With DFT-r2SCAN, we obtain for the (101) face of TlSe-type TlS (film 7.7 angstroms in thickness) an electron affinity of 3.65 eV. With DFT (LDA), we obtain for Cd substituting for Ga (site 2 of 4) in In4Ga4N7As (Pm) (25% Cd) a density of states within about 0.4 eV of the Fermi level of 0.107 states/eV per atom. With DFT-PBEsol, we obtain for a (110)-cut slab of Ti₂ZnGe₃ (around 8 Å in thickness, indices relative to the ordered structure's axes, outermost Ti exchanged for Zr) a work function of 4.01 eV. Calculations on Ga₃SeS₂ (Cm, #8) with rVV10 yield a hole mass (harmonic mean over directions) of 0.256 m_e, a shear modulus (Hill average) of 18.64 GPa, a Young's modulus (Hill average) of 47.17 GPa and a Poisson's ratio (Hill average) of 0.265.